First-principles data

formula & system & theory & remark & ¹⁷O C_Q [MHz] \\
\hline
amorphous In-Ga mixed oxide with a molar In-to-Ga ratio of 3:1 & O atom (bonded to 2 In and 1 Ga; 3.42 Å from the defect) at an O vacancy holding two H (charge +2; as one H on metal and a hydroxyl; the missing O was bonded to 1 In and 2 Ga; nearest metals Ga at 1.7 Å, Ga at 2.2 Å, In at 2.4 Å, In at 3.2 Å and Ga at 3.4 Å) & LAK on r2SCAN geometries & such values missed their lab check; a learned potential made the glass; includes a lasting rearrangement of the glass & 5.05 \\